When Ni$_4$IrPt$_4$ in I4/mmm is calculated with r2SCAN, the μ_0M_s is 0.61 T and the DOS spin polarization at E$_F$ is -57 %.
When C$_{10}$H$_{12}$Cl$_2$O$_4$ in P2$_1$/c is calculated with r2SCAN+rVV10, the volume is 9.9 A^3/atom.
When Na$_4$IrO$_5$ in P-1 is calculated with r2SCAN, the E above hull is 0.0 meV/atom, the E$_{coh}$ is 4.03 eV atom⁻¹, the density is 5.13 g cm⁻³ and the ΔH$_f$ (incl. SOC) is -1.479 eV atom⁻¹.
We ran r2SCAN+U on LiMgCrF$_6$ in P-31c and found that its mean Bader basin volume V$_{Bader}$ of Li is 2.8 Å^3, its mean Bader basin volume V$_{Bader}$ of Mg is 4.6 Å^3, its mean Bader basin volume V$_{Bader}$ of Cr is 7.4 Å^3 and its mean Bader basin volume V$_{Bader}$ of F is 13.0 Å^3.
When BeSb$_2$ in C2/c is calculated with r2SCAN+rVV10, the rigidity modulus is 37.5 GPa, the Young's modulus (Y) is 92.4 GPa, the Poisson's ratio σ is 0.23, the density is 5.41 g cm⁻³, the modulus of hydrostatic compression is 57.3 GPa and the universal anisotropy index A^U is 0.31.
We ran r2SCAN on Li3Pa3VSe8 in R-3m and found that its magnetic moment at the Pa site is 1.14 μ_B and its magnetic moment at the V site is 2.42 μ_B.
When Ce$_3$MgAlS$_7$ in P6$_3$ is calculated with r2SCAN, the n(Ce 5d) per atom summed over filled states is 1.7, the n(Ce 4f) per atom summed over filled states is 1.2, the centroid of the occupied Ce 4f PDOS (E$_{VBM}$ = 0) is -0.26 eV, the n(Al 3p) per atom summed over filled states is 1.6, the n(S 3p) per atom summed over filled states is 4.8 and the centroid of the occupied S 3p PDOS (E$_{VBM}$ = 0) is -3.12 eV.
We ran r2SCAN+U on Na$_2$LiCeI$_6$ in R3 and found that its E(VB) − E(VB−1) in the spin channel of the valence-band maximum is 0.50 eV and its energy separation between the spin-up and spin-down valence-band maxima is 0.48 eV.
When Y$_4$NiPt$_3$ in Pmm2 is calculated with r2SCAN, the L* is 74, the CIELAB red-green coordinate a* is 2, the CIELAB b* is -4 and the C* (CIELAB color) is 4.
When LiB(OH)$_4$ in Pbca is calculated with r2SCAN, the EFG tensor eigenvalue V$_{zz}$ for Li is -0.113 ×10²¹ V/m², the quadrupole asymmetry parameter for lithium is 0.62, the absolute value of eQV_zz/h at the lithium nucleus is 0.110 MHz, the Li NQR frequency ν$_{NQR}$ (highest line) is 0.058 MHz, the EFG tensor eigenvalue V$_{zz}$ for B is 0.23 ×10²¹ V/m² and the quadrupole asymmetry parameter for boron is 0.58.
When Pd$_4$Pt$_3$P$_2$ in P-1 is calculated with r2SCAN, the Pd 4d PDOS at E$_F$ (states/eV/Pd atom) is 0.35, the Pt 5d PDOS at E$_F$ (states/eV/Pt atom) is 0.43 and the P 3p PDOS at E$_F$ (states/eV/P atom) is 0.39.
When VRhGe in Pnma is calculated with r2SCAN, the enthalpy of formation is -0.53 eV atom⁻¹.